rev-vdW-DF2 predicts that the reaction Ru(hfac)2* → Ru(hfac)* + hfac* on Ru(0001) (hfac: hexafluoroacetylacetonate) has a Ru-O distance in the transition state (breaking bond) of 2.52 Å, a magnitude of the transition state's imaginary frequency (rigid slab) of 39 cm-1, a net Bader charge on the adsorbate in the transition state of -2.03 e and a zero-point correction to the forward barrier of -0.06 eV.